Calculated properties

According to r2SCAN+rVV10, GeSe3Sn (space group P2_1/c) has a hole effective mass along the b axis of 0.57 m₀, a hole effective mass at 16° from the c axis of 0.85 m₀ and a valence-band hole effective mass at an angle of 16° to the reciprocal axis a* of 2.2 m₀.
According to r2SCAN+U, FeLi4O9P2 (space group C2/m) has a magnetization of 0.28 T and a DOS spin polarization at EF of 100 %.
At the r2SCAN meta-GGA level, AuO (space group I4_1/a) shows a gold 5d occupation number per atom of 9.2, a band center ε_5d − E_VBM of occupied Au states of -3.41 eV, an oxygen 2p occupation number per atom of 4.9 and a band center ε_2p − E_VBM of occupied O states of -4.63 eV.
At the r2SCAN+U level, Na2NiO8Se2 (space group P-1) shows a mean local plus induced spin moment per Ni atom of 2 Bohr magnetons.
According to r2SCAN meta-GGA, Y3Zn7Ga4 (space group C2/m) has an Im ε_inter at ħω = 0.5 eV of 51, an Im ε_inter at ħω = 0.75 eV of 42, an Im ε_inter at ħω = 1 eV of 40, an Im ε_inter at ħω = 1.25 eV of 46, an Im ε_inter at ħω = 1.5 eV of 36 and an Im ε_inter at ħω = 2 eV of 25.
At the r2SCAN meta-GGA level, AcGaPd (space group P-6m2) shows a free-carrier plasma energy without interband screening of 4.85 eV, a smallest principal Drude plasma energy ħω_p of 4.50 eV, a lowest plasmon energy of 2.89 eV, a width of the transparency window above the plasmon of 0.00 eV, a localized surface plasmon resonance quality factor −ε1/ε2 at 633 nm of 1.2 and a total solar absorptance of an opaque surface of 35 %.
According to r2SCAN meta-GGA, FePt3Zn (space group C2/c) has a bulk resistivity times mean free path along the axis where the product is largest of 17.4 ×10⁻¹⁶ Ω m² and a degree of spin polarization of the current of 53 %.
According to r2SCAN meta-GGA, AlCuPd6 (space group P4/mmm) has a L* of 84, an a* of -1, a CIELAB b* of 6 and a chroma C* of 6.